DFT results

| Formula | Space group | Functional | Voigt–Reuss–Hill shear modulus [GPa] | Polycrystalline Young's modulus (Hill) [GPa] | Single-crystal elastic constant C11 [GPa] | Single-crystal elastic constant C12 [GPa] | Single-crystal elastic constant C13 [GPa] | Single-crystal elastic constant C33 [GPa] |
|---|---|---|---|---|---|---|---|---|
| Zr2Au2In | P4_2/mnm, #136 | MACE-MPA-0 (machine-learned potential) | 39.94 | 107.8 | 160.4 | 93.29 | 97.78 | 175.0 |
| GaAl3P3Bi | R3m, #160 | PET-OMAD-S (machine-learned potential) | 32.85 | 84.66 | 117.2 | 44.63 | 39.41 | 119.0 |